With r2SCAN+rVV10, we obtain for Bi2In2Mg in No. 8 a density of states at the Fermi energy of 0.24 per eV per atom.

With r²SCAN, we obtain for Sn2CoTb in No. 2 a C44 of 17.1 GPa, a C55 of 45.2 GPa, a C66 of 43.9 GPa, a C14 of 7.5 GPa, a C15 of -0.4 GPa and a C16 of 0.9 GPa.

With r²SCAN, we obtain for CuHfSi in No. 62 a Vzz at the Hf nucleus of -9.26 ×10²¹ V/m², a ηQ(Hf) of 0.71, an absolute value of eQV_zz/h at the hafnium nucleus of 755 MHz, a max. NQR freq. (Hf) of 153 MHz, a Vzz at the Cu nucleus of 1.64 ×10²¹ V/m² and a ηQ(Cu) of 0.67.

With r²SCAN, we obtain for Ti4AgS8 in No. 166 a plasma energy of 1.99 eV, an rms Fermi velocity ⟨v_F²⟩^(1/2) of 2.54 ×10⁵ m/s, a ρλ of 32.7 ×10⁻¹⁶ Ω m², a lowest free-carrier plasma energy of 0.48 eV, a max. plasma freq. of 2.42 eV and a ρ × λ (best axis) of 22.4 ×10⁻¹⁶ Ω m².

With r2SCAN+U+rVV10, we obtain for Mn2KRb3Cl8 in No. 164 an in-plane (ab) electron effective mass of 0.52 m_e and a c-axis electron effective mass of 0.54 m_e.

Calculations on NaSbTeSe in No. 160 with r2SCAN+rVV10 yield a conduction-band density-of-states effective mass of 0.25 m_e, a CB effective density of states at 300 K of 3.2e+18 per cm³, an energy separation to the next conduction band of 0.77 eV, a mh* of 0.70 m_e, a mh* (DOS) of 5.0 m_e and an effective DOS Nv (T = 300 K) of 2.8e+20 per cm³.

Calculations on VHf5N6 in No. 12 with r²SCAN yield a compression modulus of 268 GPa.

Calculations on PbAg2SrCl8 in No. 2 with r2SCAN+rVV10 yield a magnetic moment of 0.00 μB/atom.

With r2SCAN shifted to the HSE06 gap + spin-orbit coupling, we obtain for NaAgPbBr4 in Imma a photon energy at which the direct absorption coefficient reaches 1 μm⁻¹ of 3.39 eV, a theoretical E_onset − Eg of 0.16 eV, a photon energy at which the direct absorption coefficient reaches 10 μm⁻¹ of 3.57 eV, a linear absorption coefficient (direct transitions, 589 nm) of 0.00 per μm and an ideal solar conversion efficiency of a 0.5 micron thick PV cell without phonon-assisted absorption of 1.6 %.

Calculations on AlPt8Pd2 in No. 71 with r²SCAN yield a ρλ figure of merit along the worst transport axis of 17.1 ×10⁻¹⁶ Ω m².

Calculations on PdNiY2O6 in No. 12 with r2SCAN+U yield a valence-band separation Ev1 − Ev2 within the VBM spin channel of 0.22 eV.

Calculations on Ba2HfZrN4 in P4mm with r²SCAN yield a mean atomic volume of 18.1 Å³ per atom.